Computed values

GFN1-xTB (tight binding) run on NiAg6 (I4/mmm) finished: volume = 17.8 Å³ per atom